Simulation summary

Ge1 N4 Si2 (P21/m), (010) slab, d_slab = 5.9 Å by DFT-LDA → E_vac − E_CBM 4.7 eV